First-principles data

The (100) surface of MgZnS2 (Pnma) (9.4 Å film) was studied in DFT (LDA), where its ionization potential equals 5.90 eV.